Calculated properties

AgAm₂Cl₈ (C2/m, monoclinic) | r2SCAN+rVV10 | V/N 23.6 Å³ per atom
V₂NiGe (P4/mmm, tetragonal) | r2SCAN | V/N 12.8 Å³ per atom
IrAs3O9 (P-1) | r2SCAN | V/N 15.7 Å³ per atom
YTa3O9 (P1) | r2SCAN | V/N 13.6 Å³ per atom
HfTi₂Al₅ (I4/mmm, tetragonal) | r2SCAN | V/N 16.4 Å³ per atom
NiMnAsO6 (P-31c) | r2SCAN+U | V/N 9.6 Å³ per atom
SrSbF (P21/m) | r2SCAN+rVV10 | V/N 25.0 Å³ per atom
SrNiGa₄ (Cmcm, orthorhombic) | r2SCAN | V/N 18.4 Å³ per atom
aluminogermanate sodalite Li₄Al₃Ge₃O₁₂I | r2SCAN | V/N 14.4 Å³ per atom
LuO(NO₃) (Aem2, orthorhombic) | r2SCAN+rVV10 | V/N 11.6 Å³ per atom
C₁₁H₁₁ClN₂Sn (P1̄, triclinic) | r2SCAN+rVV10 | V/N 10.7 Å³ per atom
Pd₂PtAl (I4/mcm, tetragonal) | r2SCAN | V/N 14.6 Å³ per atom